[DD-PBE0 on HSE06 geometries] wurtzite AlN [P63mc], Li on Al's site next to Ti on Al's site, charge -2, spin 1/2, about Cs symmetry, nucleus: Al with 4 N at 1.86 to 1.92 Å, 3.26 Å from the atom with the most spin, mean of 2 alike (remark: the isotropic part lacks core polarization): ²⁷Al Fermi contact coupling A_iso = 10.7 MHz, ²⁷Al anisotropic hyperfine constant b (A∥ = a + 2b) = 0.91 MHz